DFT results

formula  space group  case  theory  remark  result
AuAlSnSe4  I-4  -  HSE06  -  bulk modulus 33 GPa
Co₂B  I4/mcm, no. 140  -  revTPSS  doubtful: it includes the strain energy of another functional's geometry  formation energy -0.29 eV/atom
Au₂PdIn  I4/mmm, no. 139  -  r2SCAN  -  formation energy -0.30 eV/atom
TaRe₃S₅Te₃  P3m1, no. 156  -  r2SCAN+D3(BJ)  doubtful  lattice constant c 25.85 Å
Cr₄Al₂SiC  P6̄m2, no. 187  at p = 6 GPa  r2SCAN  -  net magnetic moment 0.64 μB/atom
BaZrAs₂  P6₃/mmc, no. 194  -  r2SCAN  -  lattice constant a 4.088 Å; lattice constant c 14.81 Å; density 5.861 g/cm³; mean distance to the nearest neighbour 2.900 Å; shortest distance from As to its first shell of neighbours 2.787 Å; longest distance from As to its first shell of neighbours 2.787 Å
Sc₂S₃  Fddd, no. 70  +1.2% (001) biaxial strain  PBEsol  -  volume 20.9 Å³/atom
NiCo₂Sn₂  Pmma, no. 51  using the NiCo₂Ge₂ cell parameters  LDA  -  net magnetic moment 0.00 μB/atom
CeRu₂P₂  I4/mmm, no. 139  -  OFR2  -  density of states within about 0.2 eV of the Fermi level 0.893 states/eV per atom
TePCl  P3m1, no. 156  -  MACE-MPA-0+D3(BJ) (machine-learned potential)  -  volume 25.8 Å³/atom
SnGeSi8  Imm2  +1% uniaxial strain along [001]  r2SCAN  -  volume 21.7 Å³/atom
CdI2-type NiO₂  -  under uniaxial strain of +1.6% in the [11̄00] direction, other dimensions fixed  MGGAC  doubtful  hole mass (harmonic mean over directions) 2.028 m_e